Calculated properties

the gas-phase protolysis ZrCl4 + CH3C(O)OH → Zr(CH3C(O)O)Cl3 + HCl by PW6B95-D3(BJ)//ωB97X-D3(BJ) (remark: the same calculation in ωB97M-V missed its lab check on activation energies) -> enthalpy of the singlet transition state relative to the separated reactants at 298 K 1.8 kJ mol⁻¹
gas-phase abstraction TiCpCl3 + GeH3 → TiCpCl2 + GeH3Cl by PBE0-D3(BJ)//ωB97X-D3(BJ) (remark: the same calculation in ωB97M-V missed its lab check on activation energies) -> enthalpy of the doublet transition state relative to the separated reactants at 298 K -9.1 kJ mol⁻¹
protonolysis reaction Ga(CH3)2F(g) + HF(g) → Ga(CH3)F2(g) + CH4(g) by r2SCAN-D4//ωB97X-D3(BJ) (remark: the same calculation in ωB97M-V missed its lab check on activation energies) -> enthalpy of the singlet transition state relative to the separated reactants at 298 K 6.6 kJ mol⁻¹
gas-phase protolysis Ti(N(CH3)2)4 + (CH3)2NNH2 → Ti(CH3N(CH3)NH)(N(CH3)2)3 + HN(CH3)2 by ωB97M-V//ωB97X-D3(BJ) (remark: this method missed its lab check on activation energies) -> enthalpy of the singlet transition state relative to the separated reactants at 298 K 29.4 kJ mol⁻¹
the gas-phase protolysis Co(CH2CHCH2)(CO)3 + (CH3)3CNH2 → Co((CH3)3CNH)(CO)3 + CH3CHCH2 by ωB97M-V//ωB97X-D3(BJ) (remark: this method missed its lab check on activation energies) -> enthalpy of the singlet transition state relative to the separated reactants at 298 K 117.4 kJ mol⁻¹
gas-phase oxidative addition of CH3OH to RhH(CO)3 to form RhH2(CH3O)(CO)3 by CCSD(T)//ωB97X-D3(BJ) (remark: the same calculation in ωB97M-V missed its lab check on activation energies; its basis overbinds saddles with such heavy atoms, so the barrier is probably too low) -> enthalpy of the singlet transition state relative to the separated reactants at 298 K 142.4 kJ mol⁻¹
gas-phase protonolysis SiH3N(CH3)2 + CH3SH → SiH2(N(CH3)2)(SCH3) + H2 by r2SCAN-D4//ωB97X-D3(BJ) (remark: the same calculation in ωB97M-V missed its lab check on activation energies) -> enthalpy of the singlet transition state relative to the separated reactants at 298 K 129.8 kJ mol⁻¹
protonolysis reaction SnCl3I(g) + HI(g) → SnCl2I2(g) + HCl(g) by CCSD(T)//ωB97X-D3(BJ) (remark: the same calculation in ωB97M-V missed its lab check on activation energies; its basis overbinds saddles with such heavy atoms, so the barrier is probably too low) -> enthalpy of the singlet transition state relative to the separated reactants at 298 K 75.3 kJ mol⁻¹